When BiMg$_2$ZrO$_6$ [R3] is calculated with r²SCAN, the average Bader charge of Bi is 2.17 e, the average Bader charge of Mg is 1.76 e, the average Bader charge of Zr is 2.65 e and the average Bader charge of O is -1.39 e.

We ran r²SCAN on Rh$_4$Sn$_5$ [Fmmm] and found that its average Bader charge of Rh is -0.66 e and its average Bader charge of Sn is 0.53 e.

When Zr$_5$Si$_2$Bi [I4/mcm] is calculated with r²SCAN, the average Bader charge of Zr is 1.08 e, the average Bader charge of Si is -1.83 e and the average Bader charge of Bi is -1.73 e.

We ran r²SCAN on Sc2Fe2CP2 [C2/m] and found that its average Bader charge of Sc is 1.63 e, its average Bader charge of Fe is 0.22 e, its average Bader charge of C is -1.47 e and its average Bader charge of P is -1.12 e.

When SrHf$_4$N$_6$ [Cmcm] is calculated with r²SCAN, the average Bader charge of Sr is 1.48 e, the average Bader charge of Hf is 2.36 e and the average Bader charge of N is -1.82 e.

We ran r2SCAN+rVV10 on Al$_2$AmCl$_8$ [P2/c] and found that its average Bader charge of Al is 2.46 e, its average Bader charge of Am is 1.58 e and its average Bader charge of Cl is -0.81 e.

When Li$_3$GaN$_2$ [Ia$\bar{3}$] is calculated with r²SCAN, the average Bader charge of Li is 0.86 e, the average Bader charge of Ga is 1.48 e and the average Bader charge of N is -2.02 e.

We ran r²SCAN on Nb$_2$PtAl$_3$ [P6$_3$/mmc] and found that its average Bader charge of Nb is 0.57 e, its average Bader charge of Pt is -3.74 e and its average Bader charge of Al is 0.87 e.

We ran r2SCAN+rVV10 on C$_{14}$H$_{16}$O$_4$S [P$\bar{1}$] and found that its average Bader charge of C is 0.27 e, its average Bader charge of H is 0.05 e, its average Bader charge of O is -1.17 e and its average Bader charge of S is 0.18 e.

We ran r2SCAN+rVV10 on CdS [P6$_3$mc] and found that its average Bader charge of Cd is 0.93 e and its average Bader charge of S is -0.93 e.

We ran r2SCAN+rVV10 on Cs$_4$KTl$_3$Br$_8$ [R$\bar{3}$m] and found that its average Bader charge of Cs is 0.83 e, its average Bader charge of K is 0.85 e, its average Bader charge of Tl is 0.67 e and its average Bader charge of Br is -0.77 e.

We ran r²SCAN on NaGaNb(PO$_4$)$_3$ [R3c] and found that its average Bader charge of Na is 0.91 e, its average Bader charge of Ga is 2.19 e, its average Bader charge of Nb is 3.01 e, its average Bader charge of P is 3.91 e and its average Bader charge of O is -1.49 e.

We ran r2SCAN+rVV10 on Cs$_3$Cd$_2$GeCl$_9$ [P$\bar{3}$m1] and found that its average Bader charge of Cs is 0.88 e, its average Bader charge of Cd is 1.22 e, its average Bader charge of Ge is 1.22 e and its average Bader charge of Cl is -0.70 e.

We ran r2SCAN+rVV10 on Ba$_2$HgS$_5$ [Pnma] and found that its average Bader charge of Ba is 1.48 e, its average Bader charge of Hg is 0.51 e and its average Bader charge of S is -0.69 e.

We ran r²SCAN on GaAs3O9 [Cc] and found that its average Bader charge of Ga is 2.13 e, its average Bader charge of As is 2.89 e and its average Bader charge of O is -1.20 e.

We ran r²SCAN on LaYPd2 [Amm2] and found that its average Bader charge of La is 1.37 e, its average Bader charge of Y is 1.64 e and its average Bader charge of Pd is -1.51 e.

We ran r²SCAN on Mg$_4$PtAu [P4/mmm] and found that its average Bader charge of Mg is 1.50 e, its average Bader charge of Pt is -3.28 e and its average Bader charge of Au is -2.74 e.

When Te$_2$SO$_7$ [Pmn2$_1$] is calculated with r2SCAN+rVV10, the average Bader charge of Te is 2.53 e, the average Bader charge of S is 4.04 e and the average Bader charge of O is -1.30 e.

We ran r²SCAN on Na$_2$Al$_2$O(BO$_3$)$_2$ [Cc] and found that its average Bader charge of Na is 0.90 e, its average Bader charge of Al is 2.57 e, its average Bader charge of B is 2.43 e and its average Bader charge of O is -1.68 e.

We ran r²SCAN on LaFe$_2$Al$_2$B [P4/mmm] and found that its average Bader charge of La is 1.31 e, its average Bader charge of Fe is -0.90 e, its average Bader charge of Al is 0.64 e and its average Bader charge of B is -0.78 e.

When SiO$_2$ [P6$_3$22] is calculated with r²SCAN, the average Bader charge of Si is 3.37 e and the average Bader charge of O is -1.69 e.

We ran r²SCAN on SrLaRh$_4$ [F$\bar{4}$3m] and found that its average Bader charge of Sr is 1.26 e, its average Bader charge of La is 1.42 e and its average Bader charge of Rh is -0.67 e.

We ran r2SCAN+U+rVV10 on PbCdMnCl6 [P-31c] and found that its average Bader charge of Pb is 1.38 e, its average Bader charge of Cd is 1.23 e, its average Bader charge of Mn is 1.47 e and its average Bader charge of Cl is -0.68 e.

We ran r²SCAN on SnP [P4/mmm] and found that its average Bader charge of Sn is 0.61 e and its average Bader charge of P is -0.61 e.